- monoclinic P21/c phase of ZrO2 with 1.56% uncompensated vacancies on the O sublattice, lattice-matched to the (001) plane of the polar phase at -2% biaxial strain, in its own lowest-energy orientation, Zr32O63 supercell: r2SCAN+rVV10 monoclinic angle β 97.8 deg, cell volume normalized per cation site 33.93 Å³, mean in-plane stress (tensile positive) -9.5 GPa